DFT results

hybrid DFT (HSE06) gives GaNa2K3Br6 (C2/m, monoclinic) a calculated bandgap of 4.25 eV.
hybrid DFT (HSE06) gives MgCuRbTe2 (Cmme, orthorhombic) a calculated bandgap of 2.93 eV.
hybrid DFT (HSE06) gives SrAgSeBr (R-3m) a calculated bandgap of 2.49 eV.
DFT (r2SCAN) gives Ag2CrZr2S6 (P2/c) a calculated bandgap of 0.00 eV.
hybrid DFT (HSE06) gives TbDyO2(CN2) (P3m1) (remark: 4f levels left out) a calculated bandgap of 5.17 eV.
DFT (r2SCAN) gives LiMoO6P (P2_1/c, monoclinic) a calculated bandgap of 3.12 eV.
hybrid DFT (HSE06) predicts that La5KS8 (I-4, tetragonal) has a calculated bandgap of 2.90 eV.
r2SCAN+rVV10 predicts that C22H4F8O2 (P-1, triclinic) has a calculated bandgap of 1.88 eV.
r2SCAN+rVV10 predicts that BiLiI4 (P2/m, monoclinic) has a calculated bandgap of 2.07 eV.
r2SCAN+rVV10 gives C6H4ClCu2N5 (Cc, monoclinic) a calculated bandgap of 1.30 eV.
hybrid DFT (HSE06) gives OsCsH2Br8 (P-1, triclinic) a calculated bandgap of 1.62 eV.
hybrid DFT (HSE06) predicts that SnCrRb2Br6 (I4/mmm, tetragonal) has a calculated bandgap of 0.61 eV.